Compound & Symmetry & System & Functional & Remark & Result \\
\hline
beta-Ga2O3 & C2/m & Ni on Ga's site, on the Ga site with 6 O neighbours at a mean 2.00 Å, net spin 1 μB at charge 0 and 2 μB at charge -1 & DD-r2SCAN & the host also self-traps holes; such barriers missed their lab check, and real ones can be far lower & activation barrier for capture of a hole at charge -1, Marcus model 0.15 eV \\
amorphous In-Ga oxide (In:Ga = 3:1) & - & In atom (with a share of the trapped electrons; neighbours O at 2.08, 2.11, 2.29 and 2.32 Å; nearest metal In at 2.84 Å; 2.73 Å from the defect) at interstitial H (charge -1; as a hydroxyl; nearest metals In at 2.6 Å, In at 2.6 Å, In at 2.7 Å, Ga at 2.8 Å and Ga at 2.9 Å) & r2SCAN & not checked against measurements; a learned potential made the glass; it may ionize in a larger cell; metals trap two of the electrons, and in HSE06 such forms are almost never as stable as charge +1; without the cell's charged background, about 0.2 eV higher per unit of positive charge; with the core hole its sign may differ & In 1s binding energy shift without final-state effects, relative to the In average in the defect-free film 0.53 eV; In 1s binding energy shift in the initial-state approximation, relative to the same atom without the defect 0.36 eV \\